At the r2SCAN level, Pt substituting for Ni in Zr4NiP (P4/mcc) (25% Pt) shows a lattice constant a of 6.478 Å, a lattice constant c of 5.369 Å, a mean distance from the doped site to its 10 nearest neighbours of 2.790 Å and a change in volume per atom of 1.222 %.
At the PBEsol level, the (1 0 0) Ti5Zn2Al surface (I4/mmm, no. 139) (9.9 Å film) shows a density of states within about 0.2 eV of the Fermi level of 1.252 states/eV per atom.
At the r2SCAN level, a Ge atom occupying an In lattice site (Ge_In) in Ni6In2N (Fm-3m, no. 225) (1 in 8) shows a density of states within about 0.4 eV of the Fermi level of 0.589 states/eV per atom.
According to PBEsol, Fe2Co5Si (Pbam, no. 55) has a magnetic moment of 1.33 μB per atom.
According to r2SCAN, a Zn atom occupying a Sn lattice site (Zn_Sn) (next to 6 Pd and 3 Pt) in PdPtSn (P-62m, no. 189) (1 in 9) has a substitution energy of 0.43 eV.
According to r2SCAN, K2UBr6 (Fm-3m, no. 225) has a volume of 36.1 Å³ per atom.
According to MACE-MPA-0 (machine-learned potential), a neutral O vacancy in Sc6Cu2O (P21/c) (36-atom cell, from the pure elements) (remark: doubtful) has a formation energy of 6.62 eV.
At the PBEsol level, a F atom occupying an O lattice site (F_O) in Ba2RuFeO6 (Fm-3m, no. 225) (1 in 24) (remark: not the ground state; doubtful) shows a density of states within about 0.4 eV of the Fermi level of 0.453 states/eV per atom, a spin polarisation near the Fermi level of 40.77 % and a largest spin moment on one atom of 3.564 μB.
At the r²SCAN+SOC level, the (10-10) TaAu5 surface (P-62m, no. 189) (12.8 Å film) (remark: doubtful: it includes the strain energy of another functional's geometry) shows a surface energy of 1.42 J/m².
At the mBEEF level, the (0 0 1) Hf2Sn surface (I4/mmm, no. 139) (19.2 Å film) shows a density of states within about 0.2 eV of the Fermi level of 0.998 states/eV per atom.
According to PBEsol, K2Ni3Se4 (Fddd, no. 70) has a volume of 22.4 Å³ per atom.
At the PET-OMat-S (machine-learned potential) level, CaCu2Si (R-3m, no. 166) shows a formation energy of -0.31 eV per atom.